Calculated properties

According to r2SCAN meta-GGA, monoclinic ordered Cs0.5K0.5BeBr3 (space group Cm) (-1.5% (100) biaxial strain) has a maximum first-shell Br–neighbour separation r_max of 2.277 Å and an out-of-plane strain ε⊥ for the (100) orientation of 1.020 %.

At the r2SCAN meta-GGA level, monoclinic PbSnAg2Br6 (space group Cm) (+1% (001) biaxial strain) shows a maximum first-shell Br–neighbour separation r_max of 3.415 Å and an out-of-plane strain ε⊥ for the (001) orientation of -1.026 %.

At the HSE06+D3 level, monoclinic ordered BBr0.5I2.5 (space group Pm) (P = 4 GPa) shows a maximum first-shell Br–neighbour separation r_max of 1.888 Å and a volume change of -30.39 %.

At the HSE06 hybrid DFT level, monoclinic BaHBrCl (space group Pm) (P = 4 GPa) shows a maximum first-shell Br–neighbour separation r_max of 3.716 Å and a volume change of -10.68 %.

According to r²SCAN+rVV10, TlCdFBr2 (space group P21/m) (+0.5% biaxial strain in the (001) plane) has a maximum first-shell Br–neighbour separation r_max of 2.847 Å and an out-of-plane strain ε⊥ for the (001) orientation of -0.374 %.

At the r2SCAN meta-GGA level, CsK2Br3 (space group Immm) shows a maximum first-shell Br–neighbour separation r_max of 3.589 Å.

According to r2SCAN meta-GGA, monoclinic Li3H3I2ClBr3 (space group Cm) (+1% (001) biaxial strain) has a maximum first-shell Br–neighbour separation r_max of 2.767 Å and an out-of-plane strain ε⊥ for the (001) orientation of -0.426 %.

According to r²SCAN+rVV10, WOBr3 (space group C2/m) (-2% uniaxial strain along [100]) has a maximum first-shell Br–neighbour separation r_max of 2.638 Å.